Within r2SCAN+rVV10, the band of the Ge-S stretch of SH bonded to Ge (mixed with the motion of the slab's own bonds; 4 modes per cell) on SH/H-terminated Ge(100)-(2×1) (one of each per dimer, all SH on the same side of the dimer row) (cell area 1.3 nm²) is found to have a harmonic wavenumber of the band's lowest mode of 359 cm-1 and a harmonic wavenumber of the band's highest mode of 383 cm-1.